Simulation summary

Formula  Case  Theory  Remark  ¹⁷O quadrupole coupling C_Q (eQV_zz/h) [MHz]
a-InGaZnO$_{4}$  O atom (bonded to 3 In and 1 Zn; 2.86 Å from the defect) at interstitial H (charge -1; as a hydroxyl; nearest metals Zn at 2.4 Å, Ga at 2.4 Å, Zn at 2.7 Å, In at 3.1 Å and In at 3.3 Å)  LAK on r2SCAN geometries  such values missed their lab check; a learned potential made the glass; metals trap two of the electrons, and in HSE06 such forms are almost never as stable as charge +1; includes a lasting rearrangement of the glass  -1.84